tetragonal ordered Co2Hf0.5Zr0.5Si2 [P4/mmm, No. 123]
functional: DFT (PBE)
energy of formation: -0.79 eV/atom

(100) tetragonal ordered Sn0.5Si0.5O2 surface [P-421m, No. 113], 6.7 Å film
functional: DFT-LDA
electron affinity: 6.03 eV

(11-20) hexagonal ZnTe surface [P6422, No. 181], 7.8 Å film
functional: HSE06 hybrid DFT
ionization energy: 4.76 eV
experiment: ZnTe (phase not stated): ionisation energy = 5.76 eV (photothreshold)

sinoite (Si2N2O)
functional: PBE+D3
calculated widest gap near the Fermi level: 5.020 eV
calculated gap between filled and empty levels: 5.020 eV

NbWS2Se2, neutral Se vacancy (next to 2 Nb and 1 W) in a sheet, 36-atom cell
functional: DFT (PBEsol)
remark: doubtful
work function: 5.61 eV

cubic LaPd3Se4 [Pm-3n, No. 223], neutral palladium vacancy, 32-atom cell, from the pure elements
functional: DFT (PBE)
defect formation energy: 0.51 eV

trigonal PdNi2 [P-3m1, No. 164]
functional: MEAM (force field)
bulk modulus: 187 GPa

(11-20) CuPt-ordered In0.5Ga0.5Sb surface [R3m, No. 160], 9.1 Å film
functional: DFT (PBEsol)
electron affinity: 4.03 eV

Sc4In3N7 [C2/m], neutral Sc-on-In antisite (site 2 of 2), 28-atom cell, from the pure elements
functional: DFT-LDA
remark: doubtful: it includes the strain energy of another functional's geometry
defect formation energy: -4.49 eV

monoclinic Ge3Si2C [Cm, No. 8], neutral germanium on the silicon site (next to 2 C), 36-atom cell
functional: DFT (PBEsol)
largest shift of a host atom: 0.105 Å

monoclinic Pd4Ni2SnGe2 [Pm, No. 6]
functional: r2SCAN meta-GGA
volume: 14.7 Å³/atom

AgAl [Pm], neutral Al-on-Ag antisite (site 3 of 4), 32-atom cell, Ag-rich
functional: PET-OMAD-S (machine-learned potential)
defect formation energy: 0.30 eV

monoclinic CoNiSi4 [C2/m, No. 12]
functional: PET-OMat-S (machine-learned potential)
volume: 13.0 Å³/atom

(110) tetragonal W2MoSi6 surface [I4/mmm, No. 139], 6.8 Å film
functional: r2SCAN meta-GGA
remark: doubtful: it includes the strain energy of another functional's geometry
surface energy: 2.37 J/m2

monoclinic GaAl5As2P4 [Cm, No. 8]
functional: PET-OMat-S (machine-learned potential)
bulk modulus: 91 GPa

(001) B1 ScN surface, 15.8 Å film
functional: DFT (PBE)
mean distance to the nearest neighbour: 2.219 Å
distance between the film's outermost nuclei: 13.43 Å
shortest distance between two atoms: 2.181 Å